Calculated properties

According to HSE06, RbY2TlSe4 (P-6m2) has a lattice parameter a of 4.187 Å, a unit-cell edge length c of 15.74 Å, a calculated density of 5.443 g/cm³ and an average nearest-neighbor distance of 3.007 Å.
At the AM05 level, MgAg2SnSe4 (I-42m) (-1.5% (110) biaxial strain) (remark: doubtful: the gap is so narrow that the bands may be crossed or inverted) shows a computed E_g of 0.10 eV.
At the PET-OMAD-S (machine-learned potential) level, WMoO6 (P4/nmm) shows a V/N of 14.0 A^3/atom.
According to MACE-MPA-0 (machine-learned potential), RuAgCu2 (P2/m) has a ΔH_f of 0.35 eV atom⁻¹.